Simulation summary

| crystal | space group | system | method | result | experiment |
|---|---|---|---|---|---|
| tetragonal W$_{2}$FePt$_{9}$ | No. 123 | - | HSE12 | density of states N(E) averaged over approximately E$_{F}$ ± 0.4 eV 0.449 states/eV per atom; spin polarization near the Fermi level -78.00 %; max. atomic spin moment m$_{s}$ 3.804 Bohr magnetons | - |
| orthorhombic HfRu$_{4}$Ge$_{3}$ | No. 47 | - | DFT-PBEsol | density of states N(E) averaged over approximately E$_{F}$ ± 0.2 eV 0.206 states/eV per atom | - |
| monoclinic YLuH$_{2}$O$_{2}$S$_{2}$ | No. 6 | biaxial ε$_{∥}$ = -1.2%, (001) plane | DFT-r2SCAN | electron effective mass m* 1.32 m₀ | - |
| tetragonal Nb$_{8}$Ta | No. 139 | - | MACE-MPA-0 (machine-learned potential) | ΔE$_{f}$ 0.0 eV atom⁻¹ | - |
| C2H8IN | C2/m | - | DFT (LDA) | hole effective mass (harmonic mean over directions) 1.660 m₀ | - |
| chalcopyrite ZnSiP2 | I-42d | -2.4% biaxial strain in the (110) plane, other dimensions held | N12 | hole effective mass (harmonic mean over directions) 0.306 m₀; ΔE vs. the undeformed cell 17.17 meV/atom; avg. in-plane stress (+ = tension) -6.314 GPa | unstrained ZnSiP2 (I-42d): hole mass = 0.4 m_e |
| TiCo2NiSi5 | P3m1 | +1.6% uniaxial strain along [11-20] | DFT-PBEsol | average volume per atom 13 Å^3/atom | - |
| Ca2TaTiO6 | R3 | - | DFT-r2SCAN | average volume per atom 12 Å^3/atom | - |